Simulation summary

MgCuAs [Pnma] by DFT (PBEsol) -> formation enthalpy -0.37 eV/atom
Cs1 S4 Si1 Sm1 [P2₁2₁2₁] by the study of doping limits (r2SCAN, against HSE06's band edges) -> EC − EF at the n-type doping limit 0.48 eV